Within PBEsol, HfSeH2 in R3m, #160 (remark: doubtful: the gap is so narrow that the bands may be inverted) is found to have a reciprocal of the direction-averaged inverse hole effective mass of 0.053 m₀. Within PBEsol, Ga3BP3Sb in Amm2 (remark: without LO-TO splitting) is found to have a highest phonon wavenumber at q = 0 (without LO–TO splitting) of 505 cm^-1. Cd2Al in Cmmm was studied in r²SCAN, where its minimum optical phonon frequency ω_min at the Γ point (imaginary modes negative) equals 48.24 cm^-1. Within HSE06, Zr4O2SbS in P-6m2 is found to have an E_form of -1.7 eV/atom.